Calculated properties

compound; space group; theory; redness a* less yellowness b*
ScHfSi2; Amm2; r2SCAN meta-GGA; 5.0